DFT results

According to PET-MAD-S 1.6 (machine-learned potential), ordered Sc2Cd0.5Zn0.5Cu [R-3m] has a volume per atom of 18.5 Å^3/atom.